crystal, space group, case, functional, result
Sc3IrO, Cmcm, (110) surface, r2SCAN, specific surface energy 1.40 J/m²
trigonal Zr8Ge2C7, P-3m1, -, r2SCAN, mass density 6.67 g/cc; formation energy ΔE_cp relative to the most competing phases 57 meV atom⁻¹; cohesive energy of the solid 7.15 eV atom⁻¹; electronic density of states at the Fermi level N(E_F) 0.26 per eV per atom